Computed values

| Compound | System | Theory | Remark | Harmonic wavenumber (intensity-weighted mean) [cm-1] |
|---|---|---|---|---|
| α-cristobalite SiO2(101) with 4.9 single silanols per nm² | band of the bend of OH bonded to Si (mixed with the Si-O stretch of OH bonded to Si; motion of the slab's own bonds; 4 modes per cell) at the reacting site before the step O-H* + HfCp2Cl2 → O-Hf(C5H5)2Cl* + HCl, 1.6 nm² cell | r2SCAN+rVV10 | such values missed their lab check in r2SCAN+rVV10 | 984 |